Computed values

compound, space group, case, theory, average DOS within approximately ±0.2 eV of the Fermi level [states/eV per atom]
MgAgCu, P4/nmm, "(001) surface, 10.0 Å film", HSE, 0.289
LaIr₄Ge₆ (001), #121, 8.9 Å thick, GGA-PBEsol, 0.427